First-principles data

elemental gallium (Ga) [Cmce, no. 64], (010) surface plane, 3.8 Å thick / r2SCAN+D3(BJ) (remark: doubtful: it includes the strain energy of another functional's geometry) / E_surf 0.91 J/m^2 [experiment: Ga (Cmce): mean surface energy = 0.767 J/m² (283 to 293 K)]
B1 burnt lime / HSE06@PBE / calculated bandgap energy 5.63 eV [experiment: band gap = 7.09 eV (rock-salt)]